DFT results

HSE06 gives a beryllium dopant on a palladium site in pyrite-type palladium diselenide (1 of 16 replaced) (remark: doubtful: it includes the strain energy of another functional's geometry) a substitutional energy of 0.26 eV. r2SCAN+D3(BJ)-ATM gives a bromine dopant on a sulfur site in ullmannite-type IrSbS (1 of 8 replaced) a substitutional energy of 2.21 eV. PET-OMat-S (machine-learned potential) predicts that a tellurium dopant on an antimony site in tetragonal Ga4N2AsSb (P-4m2) (1 of 4 replaced) has a substitutional energy of -0.17 eV. r2SCAN+SOC gives S substituting for Se in Ba4BiSe2 (I41/amd) (1 in 8) (remark: doubtful: it includes the strain energy of another functional's geometry) a substitutional energy of -0.08 eV. SG4 gives Si substituting for In in La4InGa2 (R-3m) (1 in 4) (remark: doubtful: it includes the strain energy of another functional's geometry) a substitutional energy of -0.12 eV. SevenNet-l3i5 (machine-learned potential) predicts that a hafnium dopant on a molybdenum site (site 2 of 3) in cubic Mo7Nb9 (Pm-3m) (1 of 14 replaced) has a substitutional energy of 0.47 eV. PBEsol predicts that a lanthanum dopant on a strontium site in orthorhombic ordered SrPt2Ga0.5Al1.5 (C222) (1 of 6 replaced) has a substitutional energy of -0.56 eV. r2SCAN gives C substituting for Ge (next to 2 Ge and 2 Si) in Sn3Ge4Si5 (Pm) (1 in 8) a substitutional energy of 2.95 eV.